Computed values

cubic diamond (C), substitutional Zn (ZnC), charge 0, spin 1, about C2v symmetry, nucleus: C with 4 C at 1.54 to 1.55 Å, 2.53 Å from the atom with the most spin, mean of 2 alike
functional: r²SCAN on HSE06 geometries
remark: in a test radical the isotropic part was over 25% off the all-electron value
¹³C Fermi contact term a: 3.67 MHz
b(¹³C) (where A∥ = a + 2b): -0.53 MHz

4H-CSi, Be–Ge complex (BeSi–GeSi), 4H polytype, charge -1, spin 1/2, on the hexagonal site of Si and the hexagonal site of Si, about C1 symmetry, nucleus: C with 4 Si at 1.88 to 1.90 Å, 2.97 Å from the atom with the most spin, mean of 2 alike
functional: HSE06 hybrid DFT
¹³C Fermi contact term a: 10.4 MHz
b(¹³C) (where A∥ = a + 2b): 4.10 MHz
atomic spin population (Voronoi partitioning): 0.036 electrons
s-orbital spin population in the atom's PAW sphere: 0.002 electrons
PAW-sphere p spin population of the atom: 0.021 electrons